| crystal | system | theory | remark | result |
|---|---|---|---|---|
| α-cristobalite SiO2(101) with a surface NH2 density of 4.9 nm⁻² | reaction NH2* + BuSH → SBu* + NH3 (BuSH = butanethiol), surface cell area 1.63 nm² | rev-vdW-DF2//r²SCAN+rVV10 | not checked against measurements; the gaseous product is hardly bound there; the slab has a lower form; the surface is metastable, as it has a lower form | adsorbed-product state energy with respect to the isolated reactants 0.17 eV |
| SiH2 adsorbed on the Ru(10-11) surface | - | RPBE//rev-vdW-DF2 | the same calculation in rev-vdW-DF2 missed its lab check; some starts fell apart, so it may be short-lived | E_f (vs. SiH4(g), H2(g)) -1.68 eV |
| amorphous InGaZnO4 generated with a cooling rate of 270 K/ps | O atom (bonded to 2 In and 1 Ga; 3.22 Å from the defect) at an O vacancy (charge 0; the missing O was bonded to 2 In and 1 Ga; nearest metals Ga at 1.6 Å, In at 1.7 Å, In at 2.5 Å, In at 3.5 Å and In at 3.5 Å) | LAK on r²SCAN geometries | such values missed their lab check; a learned potential made the glass; the sign means little, as η is near 1 | NQCC C_Q for ¹⁷O 5.88 MHz |
| Si(100)-(2×1), with one F on each dimer atom | surface Si atom (bonded to 2 F and 2 Si; 1.5 Å below the adsorbate-free surface's top heavy atom) beside reacted GaMe3 (split into C2H6Ga (on Si) and CH3 (on Si)), coverage 0.85 per nm² | HSE06 ΔSCF on r²SCAN+rVV10 geometries | its lab check passed, but had no case like this; other products may be lower | EB(Si 2p3/2) (adsorbate-free surface E_vac = 0, calibrated to one experimental line) 108.27 eV; Si 2p3/2 relative binding energy (substrate line set to zero) 2.55 eV |